When substitutional Si on the Hf site in the TiN(001)/m-HfO2(010)/TiN(001) metal–insulator–metal stack (3.1 angstrom from the electrode's outer atomic plane at interface no. 1, inside monoclinic HfO2, bonding partners 7 O, 9.4×10¹³ per square centimetre) is calculated with r²SCAN (remark: one site in one model; includes another atom's leaving its site), the number of electrons transferred from the defect to the electrode (Bader) is 0.06, the d(Si–O), shortest bond of the Si atom is 1.61 angstrom and the net Bader charge of the Si atom is 3.32 e.